## C (Fd-3m), interstitial Ar, neutral, 1e20 defects/cm³
r2SCAN + T-matrix and Boltzmann transport results
remark: this method missed its lab check
κL at 200 K: 1160 W/m·K
κL at 400 K: 464 W/m·K
κL at 600 K: 382 W/m·K

## IGZO (ZnInGaO₄) (No. 160), substitutional gadolinium impurity at the indium site (Gd_{In}), ordered structural model, uncharged defects at 1 × 10²⁶ m⁻³, orientation-averaged
r2SCAN + T-matrix and Boltzmann transport results
remark: this method missed its lab check; the real, disordered material conducts heat much less well
κL at 200 K: 36.3 W/m·K
κL at 400 K: 15.6 W/m·K
κL at 600 K: 9.91 W/m·K

## bixbyite In2O3 (Ia-3), Sc on In's site, C2-symmetric In site, charge +2, no free-carrier scattering, 1e20 defects/cm³
r2SCAN + T-matrix and Boltzmann transport results
remark: this method missed its lab check on dopants that give free carriers; the defect's scattering is probably a little low
κL at 200 K: 18.8 W/m·K
κL at 400 K: 8.78 W/m·K
κL at 600 K: 5.97 W/m·K